Calculated properties

* MgBr2 (0001) (P-3m1) grown on ThO2 (111) (Fm-3m), lattice match 2: r²SCAN+rVV10 W_sep 0.246 J m⁻², minimum interfacial distance 3.16 Å, interfacial dipole -0.211 eV